First-principles data

Within r²SCAN, YCuSe2 in C2/m is found to have an isochoric specific heat at 298 K of 0.309 J/(g K).